First-principles data

[transition-state theory on ωB97M-V//r2SCAN+rVV10] α-quartz SiO2(0001) with 9.7 Q2 silanols (OH groups) per nm², etch step (*O)SiF3 + HF(g) + iPrOH(g) → *OH + CH3(CH(CH3)(OH))(g) + SiF4(g) (HF breaking the last Si-O back bond, with iPrOH as the proton's relay; once the site has reacted with 1 HF), cell area 1.44 nm² (remark: r2SCAN+rVV10 missed its lab check on barriers; the products lie above the transition state): log10 of the rate constant of crossing the barrier in s⁻¹ (from the adsorbed state, 25 °C) = -7.6, log10 of the rate constant of crossing the barrier in s⁻¹ (from the adsorbed state, 250 °C) = 0.2, log10 of the rate constant of crossing the barrier in s⁻¹ (from the adsorbed state, 600 °C) = 4.5